Calculated properties

1. Fe3Sn (P63/mmc, No. 194), (0001) facet, 8.5 Å thin film: GGA-PBE work function 4.52 eV
2. ScNbPTe2 (R3m, No. 160), 2D sheet, 2-layer: PBE+D3(BJ) (remark: doubtful) work function 4.58 eV
3. NbWS4 (Pmma, No. 51), 2D sheet, 2-layer: PBE+D3(BJ) work function 5.91 eV
4. L21 TiCo2Sn, (110) facet, 4.2 Å thin film: r²SCAN (remark: doubtful) work function 4.27 eV
5. W4GaS8 (F-43m, No. 216), (001) facet, 4.9 Å thin film: GGA-PBE work function 4.37 eV
6. GeSb2SeTe3 (R3m, No. 160), 2D sheet, 2-layer: r2SCAN+rVV10 (remark: doubtful) work function 4.12 eV
7. MnZn (Pm-3m, No. 221), (110) facet, 8.3 Å thin film: GGA-PBEsol work function 4.75 eV
8. Fe2PtPd (I4/mmm, No. 139), (100) facet, 3.8 Å thin film: GGA-PBEsol work function 4.81 eV
9. alpha-MoB2 (P6/mmm), (11-20) surface, 7.6 Å film: GGA-PBEsol work function 5.33 eV
10. NbSi2, (0001)-oriented film, thickness ≈ 13 Å, Hf substituted for the outermost Nb: DFT-LDA work function 3.83 eV
11. Fe3Co (Cmmm, No. 65), (010) facet, 7.9 Å thin film: GGA-PBEsol work function 4.99 eV
12. FeCoNi (Imm2, No. 44), (010) facet, 5.3 Å thin film: GGA-PBE work function 4.67 eV